DFT results

With DD-r²SCANH, we obtain for a neutral V_Zn center (site 2 of 3) in Zn₆S₅Se (P31m, #157) (36-atom supercell) a computed maximum bandgap in the neighbourhood of the Fermi energy of 2.723 eV, a computed occupied-unoccupied gap of 0.000 eV, a cell spin magnetic moment of 2 μ_B and a largest single-site spin moment (m_max) of 0.452 μ_B. With PET-OMAD-S (machine-learned potential), we obtain for AgPdAu2Sn16 (P2) a Voigt–Reuss–Hill shear modulus of 10.61 GPa, a polycrystalline Young's modulus (Hill) of 30.03 GPa, a highest Γ-point phonon frequency of the simulation cell of 155.2 cm^-1, a formation energy referenced to the P2/c phases of PdAuSn₈ and AgAuSn₈ of 0.546 meV/atom, a Hill-averaged Poisson ratio of 0.416 and a polycrystalline P-wave velocity of 2.938 km s⁻¹. Calculations on the (110) surface of Ti3InAl2 (P4/mmm) (4.0 Å film) with PBEsol yield a density of states N(E) averaged over approximately EF ± 0.2 eV of 2.168 states/eV per atom. Calculations on BaCdOS (P6₃mc, #186) with PBEsol yield an a-axis lattice constant of 4.187 angstrom, a c-axis lattice parameter of 12.29 angstrom, a mass per unit volume of 5.300 g/cm³, a mean distance to the closest neighbouring atom of 2.340 angstrom and an avg. NN distance (Cd) of 2.124 angstrom.